At the SevenNet-l3i5 (machine-learned potential) level, In2SbF (P4/nmm) (remark: without LO-TO splitting) shows a highest phonon wavenumber at q = 0 (without LO–TO splitting) of 196 cm^-1.
According to AM05, CrN (P-6m2) (-1.2% biaxial strain in the (11-20) plane) has a near-Fermi-level density of states (DOS, window half-width ≈ 0.2 eV) of 0.658 states/eV per atom, an avg. Fermi velocity vF of 3.487 10⁵ m/s, an E_strained − E_unstrained of 7.153 meV/atom and a direction-averaged in-plane stress σip (positive for tension) of -12.19 GPa.
At the MACE-MPA-0 (machine-learned potential) level, Cu4SnAs (P4mm) shows a mean atomic volume of 15.4 Å^3/atom.
At the DFT-PBEsol level, ZrMoO5 (Pm) (-2% biaxial strain parallel to (010)) (remark: doubtful) shows a me* of 0.85 m_0.